First-principles data

Q: What does r2SCAN on r2SCAN+rVV10 geometries give for an O atom (in C5H13OSi; bonded to C and Si; accepting 2 H bonds from O) of the adsorbed product of the step O-SiMe2(NMe2)* + iPrOH → O-SiMe2(OiPr)* + HNMe2 (earlier: SiMe2(NMe2)2 binds at O-H and loses NMe2 as HNMe2) on SiO2(101) (α-cristobalite, single SiOH: 4.9 nm⁻²) (coverage = 0.61/nm2) (remark: the product may have lower forms)?
A: The net Bader charge of the oxygen atom in the ground state is -1.38 e, the O Bader charge (core-hole state, incl. hole charge) is -0.80 e and the Bader electron gain ΔN of the adsorbate in response to core ionization (overestimates the transferred charge) is 0.11.

Q: What does r2SCAN on r2SCAN+rVV10 geometries give for an O atom (in Cl4MoO; bonded to Mo) of reacted MoOCl4 (split into Cl3MoO (on O) and Cl (on Hf)) on a-HfO2 functionalized with OH at 6.7 groups/nm² (coverage = 0.84/nm2) (remark: one small patch, and a learned potential made the glass; other products may be lower; less sure, as electrons probably drifted into a level that the hole pulls down)?
A: The O Bader charge (core-hole state, incl. hole charge) is -0.50 e and the Bader electron gain ΔN of the adsorbate in response to core ionization (overestimates the transferred charge) is 0.26.